compound  space group  method  result
Cu2BiO3  C2/m, #12  r2SCAN+U  total magnetic moment per atom 0.00 μB/atom
Ca2Rh4InSn3  P-4m2  DFT-r2SCAN  density of states at the Fermi energy 0.47 per eV per atom
InY3Se6  Cmc21, #36  r2SCAN+rVV10  a-axis hole effective mass 0.24 mₑ; hole effective mass along the c axis 1.1 mₑ; effective hole mass parallel to b 13 mₑ
AlSc3O  Cmcm, #63  DFT-r2SCAN  plasma frequency 3.30 eV; rms band velocity at the Fermi level 3.35 ×10⁵ m/s; ρ_0 × λ 16.4 ×10⁻¹⁶ Ω m²; minimum plasma energy ħω_p 1.54 eV; maximum Drude plasma frequency 4.90 eV; resistivity–mean free path product along the best axis 8.09 ×10⁻¹⁶ Ω m²
La2SrP2N6  P-1, #2  DFT-r2SCAN  calculated electronic band gap 2.16 eV
ZrBa2Te4  P21/m, #11  r2SCAN+rVV10 shifted to the HSE06 gap  calculated excess of the optical onset over the energy gap 0.16 eV; direct absorption onset at α = 10 μm⁻¹ 2.57 eV; direct-transition absorption coefficient α(589 nm) 0.84 per μm; theoretical maximum power conversion efficiency of a 0.5 μm thick solar cell from direct absorption 18.1 %
C18H32CuN2O8P2  P-1  r2SCAN+rVV10  electron eff. mass (31° off the (100) normal) 17 mₑ; electron effective mass at 14° from [1−11] 33 mₑ
Ba3Al2O5Cl2  I213  DFT-r2SCAN  energy above hull (E_hull) 0.0 meV per atom; E_coh 5.70 eV per atom; density 4.42 g/cm3
ThLi2Rb2O4  C2/m, #12  DFT-r2SCAN  calculated smallest same-k valence-to-conduction gap with SOC 4.28 eV
Cu2P7  C2/m, #12  DFT-r2SCAN  hole eff. mass (21° from c) 0.41 mₑ; valence-band hole effective mass at an angle of 21° to the reciprocal axis a* 0.72 mₑ; effective hole mass parallel to b 0.78 mₑ
CaLa4Y  P4/mmm  DFT-r2SCAN  formation enthalpy 0.03 eV per atom
Zn6Pd3La2  P-62m, #189  DFT-r2SCAN  worst-axis resistivity scaling figure of merit ρ_0 × λ 19.7 ×10⁻¹⁶ Ω m²
ZnCuIr2  C2/m, #12  DFT-r2SCAN  ε_2 at 0.5 eV excluding the intraband (Drude) term 62; ε_2 at 0.75 eV excluding the intraband (Drude) term 44; ε_2 at 1 eV excluding the intraband (Drude) term 33; ε_2 at 1.25 eV excluding the intraband (Drude) term 30; ε_2 at 1.5 eV excluding the intraband (Drude) term 25; ε_2 at 2 eV excluding the intraband (Drude) term 30
SnPdCoSc  F-43m, #216  DFT-r2SCAN  Sc 3d partial density of states at the Fermi level per eV per Sc atom 0.52; Co 3d partial density of states at the Fermi level per eV per Co atom 0.33; Pd 4d partial density of states at the Fermi level per eV per Pd atom 0.20; Sn 5s partial density of states at the Fermi level per eV per Sn atom 0.020; Sn 5p partial density of states at the Fermi level per eV per Sn atom 0.28
ZnCaBaSe3  Cmcm, #63  r2SCAN with spin–orbit coupling  spin-orbit-induced spin splitting in the valence band 0.00 meV; k-linear spin-splitting coefficient of the valence band 0.00 eV Å; conduction-band spin splitting 0.00 meV; CB spin-splitting coefficient α 0.00 eV Å
AlNa2KP2  Ibam, #72  r2SCAN+rVV10  magnitude of C_Q(Na) 5.02 MHz; highest pure quadrupole resonance frequency of sodium 2.55 MHz; aluminum electric field gradient (V_zz) -0.063 ×10²¹ V/m²; η of the EFG at Al 0.53; magnitude of C_Q(Al) 0.223 MHz; highest pure quadrupole resonance frequency of aluminum 0.064 MHz